DFT results

- Lu2NbVO8 (C2): DFT (r2SCAN) (remark: doubtful: it includes the strain energy of another functional's geometry) energy of mixing from LuNbO4 and LuVO4 in the C2/c structure 6.841 meV/atom